Computed values

DFT (PBEsol) gives a (10-10)-oriented Be2GaTi3 surface [No. 164] (7.3 Å film) an avg. NN distance r_NN of 2.455 Å, a z_max − z_min of the slab's atomic positions of 5.723 Å and a shortest interatomic distance of 2.390 Å.

PBE+D3(BJ) predicts that a nanosheet of WTeSe [No. 12] (2 layers) has an avg. NN distance r_NN of 2.596 Å, an out-of-plane distance between the outermost atoms of 10.49 Å and a mean spacing of neighbouring layers of 6.707 Å.

DFT (PBE) predicts that a (100)-oriented YScInN3 surface [No. 44] (5.0 Å film) has an avg. NN distance r_NN of 2.220 Å, a z_max − z_min of the slab's atomic positions of 3.472 Å and a shortest interatomic distance of 2.056 Å.

DFT (PBE) gives a (001)-oriented TiSi2-type titanium digermanide surface (8.8 Å film) an avg. NN distance r_NN of 2.640 Å, a z_max − z_min of the slab's atomic positions of 6.880 Å and a shortest interatomic distance of 2.578 Å.